First-principles data

A C atom (in C5H16NSi2; bonded to 3 H and Si; one of 5 alike) of reacted SiMe3(NHSiMe3) (split into C5H16NSi2 (on Ru) and CH3 (on Ru)) on bare Ru(0001) (coverage 0.99 per nm²) was studied in r2SCAN on r2SCAN+rVV10 geometries (remark: other products may be lower), where its ground-state Bader charge of C equals -0.77 e, its QTAIM charge of C in the presence of the core hole, including the hole's charge equals -1.46 e, its adsorbate Bader electron gain in the core-hole state (overstates charge transfer) equals 0.48 and its spread of the C 1s initial-state shifts across like atoms (highest minus lowest) equals 0.16 eV.
Within r2SCAN on r2SCAN+rVV10 geometries, a C atom (in a molecule with no bond to the surface; bonded to 2 H, N and C; one of 4 alike) of intact adsorbed SiH2(NEt2)2 on amorphous SiO₂ with a surface OH density of 4.1 nm⁻² (surface coverage 0.69 nm⁻²) (remark: one small patch, and a learned potential made the glass; the surface is metastable, as it has a lower form) is found to have a ground-state Bader charge of C of 0.42 e, a QTAIM charge of C in the presence of the core hole, including the hole's charge of -0.74 e, an adsorbate Bader electron gain in the core-hole state (overstates charge transfer) of 0.06 and a spread of the C 1s initial-state shifts across like atoms (highest minus lowest) of 0.45 eV.
Within r2SCAN on r2SCAN+rVV10 geometries, a C atom (in CH3Ga; bonded to 3 H and Ga) of reacted GaMe3 (split into CH3Ga (on Mo) and 2 × CH3 (on Mo)) on uncovered (110) face of molybdenum (surface coverage 0.89 nm⁻²) (remark: other products may be lower) is found to have a ground-state Bader charge of C of -0.41 e, a QTAIM charge of C in the presence of the core hole, including the hole's charge of -1.20 e and an adsorbate Bader electron gain in the core-hole state (overstates charge transfer) of 0.84.